Simulation summary

Formula, System, Method, Remark, Result
gaseous AuMe3(NCMe), NCMe: acetonitrile, ωB97M-V//PBE0-D3(BJ), -, ground-state spin multiplicity 1
loss of Cl from Al(N(CH3)2)Cl* to form Al(N(CH3)2)* and Cl* on the mixed Al/Rh termination of RhAl(110), -, rev-vdW-DF2, this method missed its lab check, activation barrier from the adsorbed reactant 0.66 eV
"P42/nmc tetragonal HfO2:(Nb,N), Nb on 3.12% of cation sites, N on 1.56% of anion sites", "σ = 0, single SQS configuration, Hf31NbO63N", DFT (LDA), the same calculation in r2SCAN+rVV10 missed its lab check; functionals disagree widely, mean static permittivity (at fixed strain) 55.3; lowest principal static permittivity (at fixed strain) 18.6; middle principal static permittivity (at fixed strain) 71.7; highest principal static permittivity (at fixed strain) 75.6
a free-standing (101) film of 12 cation layers cut from monoclinic (P21/c) ZrO2, bare, r²SCAN+rVV10, not checked against measurements, "spacing between cation layers 1 and 2 (counted from the surface, mean of both faces) 1.262 Å; spacing between cation layers 2 and 3 (counted from the surface, mean of both faces) 1.962 Å; spacing between cation layers 3 and 4 (counted from the surface, mean of both faces) 1.631 Å; spacing between cation layers 4 and 5 (counted from the surface, mean of both faces) 1.719 Å; spacing between cation layers 5 and 6 (counted from the surface, mean of both faces) 1.685 Å; spacing between cation layers 6 and 7 (counted from the surface, mean of both faces) 1.701 Å"